According to DD-PBE0 on HSE06 geometries, Os_Ti in tetragonal STO (charge -1, spin 1/2, about C4h symmetry, nucleus: Os with 6 O at 1.99 to 2.02 Å, part of the defect and with the most spin) (remark: transition-metal guests' couplings missed their lab check; much of the isotropic part may be the PAW potential's error; the PAW potential made test molecules' isotropic parts too large; some of the distortion may be the host's own; the orbital term is left out, and may be large; the isotropic part lacks core polarization) has a ¹⁸⁹Os isotropic hyperfine coupling constant of -363 MHz.